At the hybrid DFT (HSE06) level, a neutral oxygen vacancy (V_{O}) in orthorhombic strontium tin oxide (Sr3Sn2O7) in Cmcm shows a total magnetic moment difference (cell with one vacancy minus perfect cell) of 0.00 Bohr magnetons.
At the r2SCAN+rVV10 level, a neutral Te vacancy in Cs2GeTe4 in Pnma shows a total magnetic moment difference (cell with one vacancy minus perfect cell) of 0.00 Bohr magnetons.
At the DFT (r2SCAN) level, a neutral cadmium vacancy (V_{Cd}) in orthorhombic strontium cadmium oxide (SrCdO2) in Pnma shows a total magnetic moment difference (cell with one vacancy minus perfect cell) of 1.12 Bohr magnetons.
According to DFT (r2SCAN), a neutral O vacancy in CdVO3 in Pnma has a total magnetic moment difference (cell with one vacancy minus perfect cell) of 0.00 Bohr magnetons.